formula  space group  case  theory  remark  electron effective mass [electron masses]  experimental value
W3Se2Te4  #156  -  r²SCAN+rVV10  -  0.43  -
Rb2CaMgSb2  P-4m2  +1% uniaxial strain along [001]  PBEsol+D3  -  0.15  -
ScAl3B2N6  P3m1  at 10 GPa  rev-vdW-DF2  -  0.95  -
La2Si2O7  #12  -  PBEsol+SOC  -  0.62  -
SbInSeTe2  R3m  -  r²SCAN+D3(BJ)  doubtful  0.22  -
C4H8N3O4P  #1  -  r²SCAN+D3(BJ)  doubtful  4.82  -
SiO2  #182  -1.6% uniaxial strain along [0001]  r²SCAN+D4  -  0.57  SiO2 (amorphous): electron mass = 0.5 m_e (film, tunnelling effective mass, thermally grown thin oxide, Fowler-Nordheim tunnelling)
lead tin cadmium selenide PbSnCdSe3  #11  -  mBJ  -  0.33  -
Sr2AlBiO6  I4/m  -  MS2  -  0.35  -
molybdenum selenide MoSe2  #187  -  LDA  -  0.63  MoSe2 (P63/mmc): electron mass = 0.8 m_e (monolayer)
HMnOI  #26  -2% biaxial strain in the (010) plane  GGA-PBEsol  -  0.39  -
C6NH6Br3  #11  -3% biaxial strain in the (001) plane, other dimensions held  r²SCAN+D3(BJ)  doubtful  2.34  -